DFT results

When LaIr5 [P6/mmm] (r2SCAN structure) is calculated with hybrid DFT (HSE06), the resistivity–mean free path product for transport along a, constant-λ approximation is 9.30 ×10⁻¹⁶ Ω m², the (ρ₀λ)_c, constant mean free path is 5.75 ×10⁻¹⁶ Ω m² and the ρλ product (constant mean free path, from the direction-averaged conductivity) is 7.72 ×10⁻¹⁶ Ω m².
When Li5Ni3N3 [P-62m] is calculated with r2SCAN + SOC (remark: not checked against measurements), the resistivity–mean free path product for transport along a, constant-λ approximation is 224 ×10⁻¹⁶ Ω m², the (ρ₀λ)_c, constant mean free path is 3.97 ×10⁻¹⁶ Ω m² and the (ρ₀λ)_avg, average over transport directions, constant mean free path is 11.5 ×10⁻¹⁶ Ω m².
We ran hybrid DFT (HSE06) on LaRu2Ge2 [I4/mmm] (r2SCAN-relaxed structure) and found that its resistivity–mean free path product for transport along a, constant-λ approximation is 27.8 ×10⁻¹⁶ Ω m², its (ρ₀λ)_c, constant mean free path is 10.9 ×10⁻¹⁶ Ω m² and its ρλ product (constant mean free path, from the direction-averaged conductivity) is 18.4 ×10⁻¹⁶ Ω m².
When LaPd2Ga3 [P6/mmm] (r2SCAN-relaxed structure) is calculated with DFT-PBEsol, the resistivity–mean free path product for transport along a, constant-λ approximation is 10.8 ×10⁻¹⁶ Ω m², the (ρ₀λ)_c, constant mean free path is 16.2 ×10⁻¹⁶ Ω m² and the ρλ product (constant mean free path, from the direction-averaged conductivity) is 12.2 ×10⁻¹⁶ Ω m².
When Rh4Pb5 [Fmmm] (r2SCAN structure, axes a < b < c) is calculated with LAK, the resistivity–mean free path product for transport along a, constant-λ approximation is 34.2 ×10⁻¹⁶ Ω m², the ρ₀λ product along b (constant mean free path approximation) is 35.5 ×10⁻¹⁶ Ω m², the (ρ₀λ)_c, constant mean free path is 18.2 ×10⁻¹⁶ Ω m² and the ρλ product (constant mean free path, from the direction-averaged conductivity) is 26.7 ×10⁻¹⁶ Ω m².
When ε-AuSn2 (r2SCAN-optimized geometry with lattice parameters a < b < c) is calculated with DFT-PBEsol, the resistivity–mean free path product for transport along a, constant-λ approximation is 20.4 ×10⁻¹⁶ Ω m², the ρ₀λ product along b (constant mean free path approximation) is 21.4 ×10⁻¹⁶ Ω m², the (ρ₀λ)_c, constant mean free path is 32.6 ×10⁻¹⁶ Ω m² and the ρλ product (constant mean free path, from the direction-averaged conductivity) is 23.8 ×10⁻¹⁶ Ω m².
We ran hybrid DFT (HSE06) on LaGa2 [P6/mmm] (r2SCAN-relaxed structure) (remark: the lattice has imaginary phonons at 295 K in one or more functionals) and found that its resistivity–mean free path product for transport along a, constant-λ approximation is 16.2 ×10⁻¹⁶ Ω m², its (ρ₀λ)_c, constant mean free path is 21.5 ×10⁻¹⁶ Ω m² and its ρλ product (constant mean free path, from the direction-averaged conductivity) is 17.7 ×10⁻¹⁶ Ω m².
We ran DFT-PBEsol on Zr5Rh2In4 [Pbam] (DFT-r2SCAN optimised structure, c0 < a0 < b0) and found that its resistivity–mean free path product for transport along a, constant-λ approximation is 76.9 ×10⁻¹⁶ Ω m², its ρ₀λ product along b (constant mean free path approximation) is 128 ×10⁻¹⁶ Ω m², its (ρ₀λ)_c, constant mean free path is 15.2 ×10⁻¹⁶ Ω m² and its ρλ product (constant mean free path, from the direction-averaged conductivity) is 34.6 ×10⁻¹⁶ Ω m².
When YCu4In [F-43m] (r2SCAN-relaxed structure) is calculated with LAK (remark: its Fermi surface is small, so slight doping could change this greatly), the ρλ at constant λ is 362 ×10⁻¹⁶ Ω m².
When SrRh2P2 [I4/mmm] (r2SCAN-relaxed structure) is calculated with LAK, the resistivity–mean free path product for transport along a, constant-λ approximation is 12.3 ×10⁻¹⁶ Ω m², the (ρ₀λ)_c, constant mean free path is 19.3 ×10⁻¹⁶ Ω m² and the ρλ product (constant mean free path, from the direction-averaged conductivity) is 14.0 ×10⁻¹⁶ Ω m².
We ran DFT-PBEsol on SrPtGe3 [I4mm] (r2SCAN-relaxed structure) and found that its resistivity–mean free path product for transport along a, constant-λ approximation is 16.3 ×10⁻¹⁶ Ω m², its (ρ₀λ)_c, constant mean free path is 20.8 ×10⁻¹⁶ Ω m² and its ρλ product (constant mean free path, from the direction-averaged conductivity) is 17.6 ×10⁻¹⁶ Ω m².
When LuPd2Si [Pnma] (r2SCAN structure, axes c < b < a) is calculated with DFT (r2SCAN), the resistivity–mean free path product for transport along a, constant-λ approximation is 35.3 ×10⁻¹⁶ Ω m², the ρ₀λ product along b (constant mean free path approximation) is 18.7 ×10⁻¹⁶ Ω m², the (ρ₀λ)_c, constant mean free path is 43.8 ×10⁻¹⁶ Ω m² and the ρλ product (constant mean free path, from the direction-averaged conductivity) is 28.7 ×10⁻¹⁶ Ω m².
We ran DFT (r2SCAN) on Pb2P3O10 [Cm] (r2SCAN structure, axes c < a < b) and found that its ρλ product (constant mean free path, from the direction-averaged conductivity) is 43.3 ×10⁻¹⁶ Ω m².
When LuPdAl [P-62m] is calculated with LAK (remark: not checked against measurements; the lattice has imaginary phonons at 295 K in one or more functionals), the resistivity–mean free path product for transport along a, constant-λ approximation is 17.0 ×10⁻¹⁶ Ω m², the (ρ₀λ)_c, constant mean free path is 7.68 ×10⁻¹⁶ Ω m² and the (ρ₀λ)_avg, average over transport directions, constant mean free path is 12.1 ×10⁻¹⁶ Ω m².
When stage-1 rubidium graphite (r2SCAN-optimized geometry with lattice parameters a < b < c) is calculated with DFT-PBEsol, the resistivity–mean free path product for transport along a, constant-λ approximation is 15.0 ×10⁻¹⁶ Ω m², the ρ₀λ product along b (constant mean free path approximation) is 15.1 ×10⁻¹⁶ Ω m², the (ρ₀λ)_c, constant mean free path is 172 ×10⁻¹⁶ Ω m² and the ρλ product (constant mean free path, from the direction-averaged conductivity) is 21.7 ×10⁻¹⁶ Ω m².
We ran r2SCAN + SOC on TiOsP [P-62m] (r2SCAN-relaxed structure) and found that its resistivity–mean free path product for transport along a, constant-λ approximation is 32.3 ×10⁻¹⁶ Ω m², its (ρ₀λ)_c, constant mean free path is 9.22 ×10⁻¹⁶ Ω m² and its ρλ product (constant mean free path, from the direction-averaged conductivity) is 17.6 ×10⁻¹⁶ Ω m².
We ran hybrid DFT (HSE06) on Ba4Bi3 [I-43d] (r2SCAN-relaxed structure) (remark: without dispersion, so weakly bound layers or chains may lie too far apart) and found that its ρλ at constant λ is 44.3 ×10⁻¹⁶ Ω m².
We ran LAK on Pd5CdSe [P4/mmm] (r2SCAN-relaxed structure) and found that its resistivity–mean free path product for transport along a, constant-λ approximation is 23.2 ×10⁻¹⁶ Ω m², its (ρ₀λ)_c, constant mean free path is 24.3 ×10⁻¹⁶ Ω m² and its ρλ product (constant mean free path, from the direction-averaged conductivity) is 23.5 ×10⁻¹⁶ Ω m².
We ran LAK on BaPd2Bi2 [P21/m] (r2SCAN-relaxed structure, b < a < c) (remark: without dispersion, so weakly bound layers or chains may lie too far apart) and found that its ρλ product (constant mean free path, from the direction-averaged conductivity) is 18.9 ×10⁻¹⁶ Ω m².
When zirconium monotelluride [P-6m2] (r2SCAN-relaxed structure) is calculated with DFT (r2SCAN) (remark: its Fermi surface is small, so slight doping could change this greatly), the resistivity–mean free path product for transport along a, constant-λ approximation is 177 ×10⁻¹⁶ Ω m², the (ρ₀λ)_c, constant mean free path is 127 ×10⁻¹⁶ Ω m² and the ρλ product (constant mean free path, from the direction-averaged conductivity) is 156 ×10⁻¹⁶ Ω m².
We ran hybrid DFT (HSE06) on V2GaC [P63/mmc] (r2SCAN-relaxed structure) and found that its resistivity–mean free path product for transport along a, constant-λ approximation is 9.98 ×10⁻¹⁶ Ω m², its (ρ₀λ)_c, constant mean free path is 20.8 ×10⁻¹⁶ Ω m² and its ρλ product (constant mean free path, from the direction-averaged conductivity) is 12.1 ×10⁻¹⁶ Ω m².
When CaCu5-type YCu5 is calculated with DFT-PBEsol (remark: not checked against measurements), the resistivity–mean free path product for transport along a, constant-λ approximation is 13.3 ×10⁻¹⁶ Ω m², the (ρ₀λ)_c, constant mean free path is 6.12 ×10⁻¹⁶ Ω m² and the (ρ₀λ)_avg, average over transport directions, constant mean free path is 9.56 ×10⁻¹⁶ Ω m².
We ran DFT-PBEsol on L21 Ni2HfAl (remark: not checked against measurements) and found that its ρλ at constant λ is 9.29 ×10⁻¹⁶ Ω m².
We ran hybrid DFT (HSE06) on filled skutterudite LaOs4Sb12 (r2SCAN-relaxed structure) and found that its ρλ at constant λ is 36.9 ×10⁻¹⁶ Ω m².
We ran TASK on NbAu2 [P6/mmm] (remark: not checked against measurements; the lattice has imaginary phonons at 295 K in one or more functionals) and found that its resistivity–mean free path product for transport along a, constant-λ approximation is 31.7 ×10⁻¹⁶ Ω m², its (ρ₀λ)_c, constant mean free path is 9.53 ×10⁻¹⁶ Ω m² and its (ρ₀λ)_avg, average over transport directions, constant mean free path is 17.9 ×10⁻¹⁶ Ω m².
We ran DFT (r2SCAN) on Y3Cu4Si4 [Immm] (r2SCAN-optimized geometry with lattice parameters a < b < c) and found that its resistivity–mean free path product for transport along a, constant-λ approximation is 21.6 ×10⁻¹⁶ Ω m², its ρ₀λ product along b (constant mean free path approximation) is 30.1 ×10⁻¹⁶ Ω m², its (ρ₀λ)_c, constant mean free path is 49.9 ×10⁻¹⁶ Ω m² and its ρλ product (constant mean free path, from the direction-averaged conductivity) is 30.1 ×10⁻¹⁶ Ω m².
When Heusler ScNi2In (r2SCAN-relaxed structure) is calculated with r2SCAN + SOC, the ρλ at constant λ is 9.22 ×10⁻¹⁶ Ω m².
We ran r2SCAN + SOC on YAl2Si2 [P-3m1] (r2SCAN-relaxed structure) and found that its resistivity–mean free path product for transport along a, constant-λ approximation is 12.5 ×10⁻¹⁶ Ω m², its (ρ₀λ)_c, constant mean free path is 104 ×10⁻¹⁶ Ω m² and its ρλ product (constant mean free path, from the direction-averaged conductivity) is 17.6 ×10⁻¹⁶ Ω m².
When Li2CdPb [Fm-3m] (r2SCAN structure) is calculated with DFT (r2SCAN), the ρλ at constant λ is 11.5 ×10⁻¹⁶ Ω m².
When L10 TiIr (r2SCAN-relaxed structure) is calculated with r2SCAN + SOC (remark: the lattice has imaginary phonons at 295 K in one or more functionals), the resistivity–mean free path product for transport along a, constant-λ approximation is 8.00 ×10⁻¹⁶ Ω m², the (ρ₀λ)_c, constant mean free path is 5.36 ×10⁻¹⁶ Ω m² and the ρλ product (constant mean free path, from the direction-averaged conductivity) is 6.87 ×10⁻¹⁶ Ω m².
When α-Rh2As is calculated with RPBE (remark: not checked against measurements), the ρλ at constant λ is 10.6 ×10⁻¹⁶ Ω m².
When Mg3Pt [P63/mmc] (r2SCAN structure) is calculated with hybrid DFT (HSE06), the resistivity–mean free path product for transport along a, constant-λ approximation is 11.1 ×10⁻¹⁶ Ω m², the (ρ₀λ)_c, constant mean free path is 10.4 ×10⁻¹⁶ Ω m² and the ρλ product (constant mean free path, from the direction-averaged conductivity) is 10.9 ×10⁻¹⁶ Ω m².